The etch step (*Si)(*SiH)2SiH + HF(g) → (*Si)(*SiH)2SiF + H2(g) (HF replacing H) on Si(110) with a single hydrogen atom chemisorbed on each first-layer silicon atom (1.25 nm² slab model) was studied in transition-state theory on HSE06-D3(BJ)//r²SCAN+rVV10 with a ωB97M-V cluster correction (remark: r2SCAN+rVV10 missed its lab check on barriers), where its log base 10 of the number of barrier crossings per second per open site from the gas at 25 °C and 1 Torr equals -19.8, its log base 10 of the number of barrier crossings per second per open site from the gas at 250 °C and 1 Torr equals -9.9 and its log base 10 of the number of barrier crossings per second per open site from the gas at 600 °C and 1 Torr equals -4.5.
Within DD-RSH-CAM, a silver dopant on a zinc site in ZnInGaO4 (#160) (remark: this method missed its lab check on levels) is found to have a spectral width of the emission at room temperature (e⁻ capture, initial q = +1) of 0.58 eV.
tin on the Ru sublattice at the Σ3 (112)[1-10] symmetric tilt grain boundary in RuAl with the CsCl structure (1.15 solutes per nm² of boundary) was studied in r²SCAN + Landauer transport (remark: this method missed its lab check on pure metals' clean boundaries; may not be converged), where its ΔRA relative to the clean boundary equals 0.233 fΩ m², its specific resistance (resistance × area) equals 0.888 fΩ m², its 1 − T̄ (T̄ = mean electron transmission probability) equals 54.7 % and its Landauer conductance per unit cross-sectional area equals 0.6162 ×10¹⁵ S/m².
An arsenic–magnesium defect pair (As_{Si}–Mg_{Si}) in low quartz (SiO2) (charge 0, spin 1/2, about C1 symmetry, nucleus: Si with 4 O at 1.61 to 1.63 Å, 3.77 Å from the atom with the most spin) was studied in PBEsol on HSE06 geometries (remark: HSE06, which gave the structure, may spread the hole too far; the isotropic part lacks core polarization), where its isotropic part of the ²⁹Si hyperfine tensor equals 14.8 MHz and its anisotropic HF interaction constant b for ²⁹Si (defined by A∥ = a + 2b) equals -1.14 MHz.